formula, space group, system, functional, remark, result
HgIn4P4S, No. 160, "Cd_In (site 2 of 4), 1-in-16 replacement", DFT-r2SCAN, -, unit-cell edge length a 4.167 angstrom; cell length c 51.44 angstrom; ⟨d⟩ from the doped site to its 4 NNs 2.554 angstrom; per-atom volume change ΔV/V_0 -0.102 %
2H-SnS2, P-3m1, "neutral Sn vacancy, 27-atom cell", r2SCAN+D3(BJ), -, total spin magnetic moment of the cell 4.001 μ_B; maximum spin magnetic moment on a single atom 0.399 μ_B
YScInN3 (100) surface, No. 129, film thickness 9.9 Å, DFT (LDA), doubtful: it includes the strain energy of another functional's geometry, surface energy 2.18 J m⁻²
CoCu6Al, No. 166, -, DFT-r2SCAN, -, E_form -0.01 eV per atom
Ca2Pb3As3O12Br, No. 176, -, GW (G0W0 from r2SCAN), -, theoretical energy band gap 5.00 eV
Rb2PdH4 (100) surface, No. 136, film thickness 8.7 Å, DFT-HSE06, -, E_vac − E_CBM 1.16 eV
Ta3CuPd, No. 42, -, DFT-PBEsol, doubtful: it relaxed to a cell whose proportions differ from the given one's by over 8%, average DOS within approximately ±0.4 eV of the Fermi level 0.684 states/eV per atom; mixing energy relative to Ta3Pd2 and Ta3Cu2 in the I4/mmm structure -25.77 meV per atom
NbCr2Se6, No. 12, "2D sheet, 1-layer", vdW-DF2, doubtful, WF 5.76 eV
Ba2Zn4InGe3, No. 115, "Si_In, 1-in-4 replacement", HSE03, -, average DOS within approximately ±0.4 eV of the Fermi level 0.243 states/eV per atom
Zr6Bi2As, No. 157, "Y_Zr (11-fold site), 1-in-18 replacement", DFT-r2SCAN, -, substitution energy -0.51 eV
CaRh2Al2, No. 127, -, PET-MAD-S 1.6 (machine-learned potential), -, incompressibility 125 GPa
HfTi3Zn4, No. 123, "V_Hf^0, 32-atom host supercell", DFT-PBEsol, "doubtful: the moment doesn't fit the electron count, so bands are partly filled on this k-mesh", total spin magnetic moment of the cell 0.591 μ_B; maximum spin magnetic moment on a single atom 0.065 μ_B
Ba8Mg, No. 139, -, PET-OMat-S (machine-learned potential), -, E_form 0.03 eV per atom
Sc8P3S4O, No. 166, "As_P, 1-in-6 replacement", vdW-DF2, doubtful: it includes the strain energy of another functional's geometry, substitution energy 0.78 eV
WMn2, No. 227, "V_W^0, 24-atom host supercell", DFT-PBEsol, -, average DOS within approximately ±0.4 eV of the Fermi level 1.285 states/eV per atom
K3ReH6 (110) surface, No. 225, film thickness 9.0 Å, TASK, -, maximum spin magnetic moment on a single atom 1.908 μ_B
VRh8, I4/mmm, -, DFT-HSE06, doubtful: it includes the strain energy of another functional's geometry, E_form -0.23 eV per atom
Al3B2As5, No. 160, -, DFT-HSE06, -, unit-cell edge length a 3.755 angstrom; cell length c 47.09 angstrom; crystallographic density D_x 4.134 g/cm^3; mean nearest-neighbour (NN) spacing 2.231 angstrom; shortest interatomic distance 2.072 angstrom
Pt5PdCu4, P4/mmm, "(110) surface, 5.8 Å film", DFT-PBEsol, doubtful, average DOS within approximately ±0.2 eV of the Fermi level 1.367 states/eV per atom
ThSiSe, No. 139, "Sb_Si, 1-in-10 replacement", HSE12, -, average DOS within approximately ±0.4 eV of the Fermi level 0.143 states/eV per atom
LuNbO4 (001) surface, No. 12, film thickness 6.7 Å, DFT-r2SCAN, -, theoretical minimum direct band gap 4.351 eV
Rh2NiAl, No. 225, "Au_Ni, 1-in-8 replacement", BEEF-vdW, -, average DOS within approximately ±0.4 eV of the Fermi level 0.921 states/eV per atom; near-E_F spin polarization -38.11 %; total spin magnetic moment of the cell 12.76 μ_B; maximum spin magnetic moment on a single atom 0.902 μ_B
GaAl2N3, P31m, "(10-10) surface, 4.7 Å film", DFT-HSE06, -, E_vac − E_CBM 3.16 eV
Cs2CaSe2, No. 15, "V_Ca^0, 30-atom simulation cell, with respect to the elemental phases", N12, doubtful: it includes the strain energy of another functional's geometry, E_form 5.06 eV